Calculated properties

PBE gives Li3NiAs2 in Pn-3m a total magnetic moment per atom of 0.00 μB/atom.
r2SCAN predicts that LuYF6 in P21/m has a total magnetic moment per atom of 0.00 μB/atom.